Simulation summary

rVV10 gives ordered InAs₀.₅P₀.₅ in P4/mmm an average volume per atom of 23.0 A^3/atom.

PET-OMat-S (machine-learned potential) gives intermetallic NbRuCo₂ in Amm2 an average volume per atom of 13.1 A^3/atom.